Simulation summary

We ran B2GP-PLYP-D3(BJ)//ωB97X-D3(BJ) on the gas-phase electron-impact dissociative ionization MoClBr + e⁻ → Cl⁺ + MoBr + 2e⁻ (remark: not checked against measurements) and found that its thermochemical threshold energy at 0 K is 16.80 eV.
When the gas-phase dissociative electron attachment e⁻ + Pd(allyl)F → Pd(allyl)⁻ (rearranged) + F is calculated with CCSD(T)//ωB97X-D3(BJ) (remark: not checked against measurements), the thermochemical threshold energy at 0 K is 3.54 eV.
When H⁻ production by DEA to gas-phase AlH₃(OH₂) with AlH₂(OH₂) as the neutral fragment is calculated with CCSD(T)//ωB97X-D3(BJ) (remark: not checked against measurements), the thermochemical threshold energy at 0 K is 3.01 eV.
We ran PBE0-D3(BJ)//ωB97X-D3(BJ) on the gas-phase dissociative electron attachment e⁻ + InMe(NMe2)2 → InMe(NMe2) + NMe2⁻ (remark: not checked against measurements) and found that its thermochemical threshold energy at 0 K is 1.92 eV.
We ran r²SCAN-D4//ωB97X-D3(BJ) on the gas-phase dissociative ionization e⁻ + SO(OH)2 → SO(OH)⁺ + OH + 2 e⁻ (parent molecule: sulfurous acid) (remark: not checked against measurements) and found that its thermochemical threshold energy at 0 K is 11.89 eV.
When F⁻ production by DEA to gas-phase BrF₅ with BrF₄ as the neutral fragment is calculated with CCSD(T)//ωB97X-D3(BJ) (remark: not checked against measurements), the thermochemical threshold energy at 0 K is -0.82 eV.
When the gas-phase ion-pair formation e⁻ + Sc(vinyl)Cl2 → Sc(vinyl)Cl⁺ + Cl⁻ + e⁻ is calculated with CCSD(T)//ωB97X-D3(BJ) (remark: not checked against measurements), the thermochemical threshold energy at 0 K is 8.19 eV.
When F⁻ production by DEA to gas-phase SiOFBr with SiOBr as the neutral fragment is calculated with ωB97M-V//ωB97X-D3(BJ) (remark: not checked against measurements), the thermochemical threshold energy at 0 K is 2.71 eV.
When the gas-phase dissociative ionization e⁻ + BH2(NHMe) → BH2 + NHMe⁺ (rearranged) + 2 e⁻ is calculated with PBE0-D3(BJ)//ωB97X-D3(BJ) (remark: not checked against measurements), the thermochemical threshold energy at 0 K is 11.84 eV.
When the gas-phase dissociative ionization e⁻ + 4-ClC6H4NH2 → C6H5ClN (SMILES [NH]c1ccc(Cl)cc1) + H⁺ + 2 e⁻ (parent molecule: 4-chloroaniline) is calculated with B2GP-PLYP-D3(BJ)//ωB97X-D3(BJ) (remark: this method's mean absolute error is over its lab check's limit; spin-contaminated), the thermochemical threshold energy at 0 K is 17.56 eV.
When the gas-phase ion-pair formation e⁻ + AlMe2(NEtMe) → AlMe(NEtMe)⁺ + CH3⁻ + e⁻ is calculated with CCSD(T)//ωB97X-D3(BJ) (remark: not checked against measurements), the thermochemical threshold energy at 0 K is 9.44 eV.
When the electron-induced dipolar dissociation of gaseous SiHF₂I into I⁻ and SiHF₂⁺ is calculated with ωB97M-V//ωB97X-D3(BJ) (remark: not checked against measurements), the thermochemical threshold energy at 0 K is 8.68 eV.
When the gas-phase dissociative ionization e⁻ + Te(iPr)F → Te(iPr) + F⁺ + 2 e⁻ is calculated with r²SCAN-D4//ωB97X-D3(BJ) (remark: not checked against measurements; a structure keeps a stray imaginary mode), the thermochemical threshold energy at 0 K is 21.10 eV.
When the gas-phase ion-pair formation e⁻ + SiCl2(OMe) → SiCl(OMe)⁺ + Cl⁻ + e⁻ is calculated with B2GP-PLYP-D3(BJ)//ωB97X-D3(BJ) (remark: not checked against measurements), the thermochemical threshold energy at 0 K is 8.19 eV.
When the gas-phase dissociative ionization e⁻ + BF(OH)2 → B(OH)2⁺ + F + 2 e⁻ is calculated with PBE0-D3(BJ)//ωB97X-D3(BJ) (remark: not checked against measurements), the thermochemical threshold energy at 0 K is 13.89 eV.
When the gas-phase dissociative ionization e⁻ + Ir(acac)(C2H4) → Ir(acac) + C2H4⁺ + 2 e⁻ (acac: acetylacetonato) is calculated with r²SCAN-D4//ωB97X-D3(BJ) (remark: not checked against measurements), the thermochemical threshold energy at 0 K is 12.77 eV.
When the gas-phase dissociative electron attachment e⁻ + TeMe2 → TeMe⁻ + CH3 is calculated with B2GP-PLYP-D3(BJ)//ωB97X-D3(BJ) (remark: not checked against measurements), the thermochemical threshold energy at 0 K is 0.55 eV.
When the gas-phase dissociative electron attachment e⁻ + Ge(OEt)3 → Ge(OEt)2 + OEt⁻ is calculated with PBE0-D3(BJ)//ωB97X-D3(BJ) (remark: not checked against measurements), the thermochemical threshold energy at 0 K is -0.05 eV.
We ran B2GP-PLYP-D3(BJ)//ωB97X-D3(BJ) on the gas-phase dissociative ionization e⁻ + HfCl(OMe)2 → HfCl(OMe)⁺ + OCH3 + 2 e⁻ (remark: not checked against measurements) and found that its thermochemical threshold energy at 0 K is 11.91 eV.
When the gas-phase dissociative electron attachment e⁻ + MoCp(allyl)(CO) → Mo(allyl)(CO)⁻ + Cp is calculated with ωB97M-V//ωB97X-D3(BJ) (remark: not checked against measurements; a ground state's spin is unsure), the thermochemical threshold energy at 0 K is 3.81 eV.
When the gas-phase dissociative ionization e⁻ + Mo(SiMe3)F5 → Mo(SiMe3)F4⁺ (rearranged) + F + 2 e⁻ is calculated with r²SCAN-D4//ωB97X-D3(BJ) (remark: not checked against measurements; the neutral has a lower form), the thermochemical threshold energy at 0 K is 10.94 eV.
When the gas-phase dissociative electron attachment e⁻ + Zn(acac) → Zn + acac⁻ (acac: acetylacetonato) is calculated with B2GP-PLYP-D3(BJ)//ωB97X-D3(BJ) (remark: not checked against measurements), the thermochemical threshold energy at 0 K is -0.99 eV.
We ran PBE0-D3(BJ)//ωB97X-D3(BJ) on the gas-phase dissociative electron attachment e⁻ + Rh(C5Me5)(CO) → Rh(CO)⁻ + C5Me5 (remark: not checked against measurements; a ground state's spin is unsure) and found that its thermochemical threshold energy at 0 K is 1.66 eV.
We ran ωB97M-V//ωB97X-D3(BJ) on the gas-phase dissociative electron attachment e⁻ + CHCl=CHCl → CHClCH + Cl⁻ (parent molecule: (Z)-1,2-dichloroethylene) (remark: not checked against measurements) and found that its thermochemical threshold energy at 0 K is 0.47 eV.
We ran CCSD(T)//ωB97X-D3(BJ) on the gas-phase dissociative ionization e⁻ + Me2SO → CH3SO + CH3⁺ + 2 e⁻ (parent molecule: dimethyl sulfoxide) (remark: not checked against measurements) and found that its thermochemical threshold energy at 0 K is 12.05 eV.
We ran B2GP-PLYP-D3(BJ)//ωB97X-D3(BJ) on the electron-induced dipolar dissociation of gaseous ReO₂F₂ into F⁻ and ReO₂F⁺ (remark: not checked against measurements) and found that its thermochemical threshold energy at 0 K is 11.00 eV.
When the gas-phase dissociative ionization e⁻ + GaH3(thf) → GaH3 + THF⁺ + 2 e⁻ (thf: tetrahydrofuran) is calculated with CCSD(T)//ωB97X-D3(BJ) (remark: not checked against measurements), the thermochemical threshold energy at 0 K is 10.17 eV.
We ran PBE0-D3(BJ)//ωB97X-D3(BJ) on the gas-phase dissociative electron attachment e⁻ + P(NMe2)3 → P(NMe2)2 + NMe2⁻ (remark: not checked against measurements) and found that its thermochemical threshold energy at 0 K is 2.38 eV.
We ran CCSD(T)//ωB97X-D3(BJ) on the gas-phase dissociative ionization e⁻ + RuCl(CO)3 → RuCl(CO)2 + CO⁺ + 2 e⁻ (remark: not checked against measurements) and found that its thermochemical threshold energy at 0 K is 15.16 eV.
We ran ωB97M-V//ωB97X-D3(BJ) on the gas-phase dissociative ionization e⁻ + SbH2(NMe2) → SbH2 + NMe2⁺ + 2 e⁻ (remark: not checked against measurements; a ground state's spin is unsure; the ion is taken intact, though it has a lower isomer) and found that its thermochemical threshold energy at 0 K is 10.83 eV.
When the gas-phase dissociative ionization e⁻ + InH2(SMe) → InH(SMe) + H⁺ + 2 e⁻ is calculated with ωB97M-V//ωB97X-D3(BJ) (remark: not checked against measurements), the thermochemical threshold energy at 0 K is 16.47 eV.
We ran B2GP-PLYP-D3(BJ)//ωB97X-D3(BJ) on the gas-phase dissociative ionization e⁻ + SiMe3(O2CH) → SiMe3 + O2CH⁺ (rearranged) + 2 e⁻ (remark: not checked against measurements) and found that its thermochemical threshold energy at 0 K is 12.86 eV.